compound & symmetry & system & functional & mean NN distance [Å] & vertical distance between the film's topmost and bottommost nuclei [Å] & min. internuclear distance [Å] \\
\hline
(10-10)-oriented rhombohedral Al2S3 surface & R-3c, rhombohedral & 3.5 Å thick layer & PBEsol & 2.281 & 2.474 & 2.240 \\
(110)-oriented zinc-blende GaP surface & F-43m, cubic & 15.4 Å thick layer & PBEsol & 2.339 & 13.88 & 2.317 \\
(110)-oriented monoclinic Mo4W3 surface & C2/m, monoclinic & 8.6 Å thick layer & PBEsol & 2.600 & 7.605 & 2.500 \\
(11-20)-oriented trigonal Ge2Se3Sn surface & P3m1, trigonal & 8.0 Å thick layer & PBEsol & 2.610 & 6.053 & 2.553 \\